Q: What does r²SCAN give for RuAl₂ (Fddd) (+2% [100] uniaxial strain, lateral dimensions fixed)?
A: The energy relative to the unstrained cell is 5.911 meV/atom and the uniaxial stress, positive in tension is 6.944 GPa.

Task: estimate the PET-OMat-S (machine-learned potential) result for Ba₂FeTaO₆ (P4/mmm) ((001) plane strained biaxially by +1.5%) (remark: not the ground state).
Answer: energy relative to the unstrained cell 5.632 meV/atom and mean in-plane stress, positive in tension 4.227 GPa

Q: What does MACE-MPA-0 (machine-learned potential) give for CrMoN₂ (P3̄m1) ((112̄0) plane strained biaxially by -0.75%)?
A: The energy relative to the unstrained cell is 2.391 meV/atom and the mean in-plane stress, positive in tension is -5.532 GPa.

Task: estimate the rigid-ion Morse (force field) result for ordered Ge₀.₅Si₀.₅O₂ (P4̄2₁m) ((001) plane strained biaxially by -1%).
Answer: energy relative to the unstrained cell 2.656 meV/atom and mean in-plane stress, positive in tension -4.904 GPa

Q: What does vdW-DF give for ordered Sn₀.₂Si₀.₃Ge₀.₅ (I4̄m2) ((001) plane strained biaxially by -2.4%) (remark: doubtful)?
A: The energy relative to the unstrained cell is 10.27 meV/atom.

Q: What does GFN1-xTB (tight binding) give for α-Ga₄GeO₈ (+2.25% [010]/[001] shear strain)?
A: The energy relative to the unstrained cell is 0.925 meV/atom and the shear stress is 1.136 GPa.

Task: estimate the GGA-PBEsol result for FeTeSe (Pmn2₁) (under uniaxial strain of -1.5% in the [010] direction).
Answer: energy relative to the unstrained cell 2.317 meV/atom and uniaxial stress, positive in tension -2.679 GPa

Q: What does PBE+D3(BJ) give for HfSnS₂Se₂ (Pm) ((100) plane strained biaxially by +0.8%)?
A: The energy relative to the unstrained cell is 1.145 meV/atom and the mean in-plane stress, positive in tension is 0.981 GPa.